bare silicon (100) with p(2×2) dimer buckling, one impact of a neutral 12 eV H atom, normal incidence, impact line 1.79 Å from a top Si atom and 0.84 Å from another Si atom 1.4 Å below the top, slab at 0 K by r²SCAN molecular dynamics (remark: one trajectory, not a mean) -> minimum projectile–H separation during the impact 0.77 Å, minimum projectile–Si separation during the impact 1.07 Å, max. recoil energy (target Si atoms) 0.33 eV